crystal, space group, method, result
VAl, Pmma, r²SCAN, N(E) within ~0.2 eV of EF 0.824 states/eV per atom; mean carrier speed at the Fermi energy 2.475 10⁵ m/s; total energy with respect to the Cmmm structure 27.56 meV per atom
In2Pd3Zn, P4/mmm, r²SCAN, density ρ 10.45 g cm⁻³; average nearest-neighbor distance 2.741 Å; lattice parameter along the a axis 3.173 Å; unit-cell edge length c 9.696 Å; mean In-site bond distance (CN = 14) 2.983 Å